Q: What does r²SCAN give for Si10GeC (#8)?
A: The mean distance from C to its 4 nearest neighbours is 2.067 Å and the mean distance from Ge to its 4 nearest neighbours is 2.400 Å.